Q: What does rev-vdW-DF2 give for Ti(C₆H₆)₂* → Ti(C₆H₆)* + C₆H₆* on C54-TiSi₂(111) (Si-terminated) with 7.7 CH₃/nm² preadsorbed (1.82 nm² surface supercell) (remark: this method missed its lab check on clean surfaces' barriers; the surface itself rearranges)?
A: The barrier height from the adsorbed reactant to the transition state is 1.95 eV and the transition-state energy relative to the gas-phase reactant is 1.42 eV.

Q: What does harmonic transition-state theory on RPBE//rev-vdW-DF2 give for the decomposition of SiCl₄* to SiCl₃* + Cl* over Co/Si-terminated CoSi(100) in the presence of coadsorbed PF₃ (3.4 nm⁻²) (1.17 nm² surface supercell) (remark: any barrier to entering the layer is left out; DFT didn't follow the whole path; may be too fast, as any rise to the separated fragments isn't counted)?
A: The log₁₀ of the reaction probability per gas-surface collision at 300 °C, without blocking by the layer is -18.7.

Task: estimate the PBEsol (partly with r2SCAN force constants) + T-matrix and Boltzmann transport result for C on N's site in beta-Si3N4 [P63/m] (2c (on the threefold axis) N site, charge +1, C relaxed off the site, no free-carrier scattering, 1e20 defects/cm³, averaged over directions) (remark: the same calculation in r2SCAN missed its lab check on dopants that give free carriers; the defect's scattering is probably a little low; this method makes the pure crystal's conductivity far too high).
Answer: lattice thermal conductivity at 300 K with a boundary scattering length of 20 nm 18.6 W/m-K, lattice thermal conductivity at 300 K with a boundary scattering length of 100 nm 40.2 W/m-K and lattice thermal conductivity at 300 K with a boundary scattering length of 1000 nm 77.6 W/m-K

Q: What does r2SCAN+rVV10 give for lone zinc adatom on suspended monolayer 1H-WSe₂ with one oxygen dopant replacing an Se atom of the upper face (at the transition state for crossing the sheet)?
A: The vertical displacement from the sheet midplane, upward positive is -0.46 Å, the electrons lost by Zn according to Bader charge analysis is 0.42 e, the Hirshfeld atomic spin moment, Zn is 0.00 μ_B, the net spin moment is 0.0 μ_B, the shortest zinc–selenium distance is 2.31 Å and the shortest zinc–tungsten distance is 2.49 Å.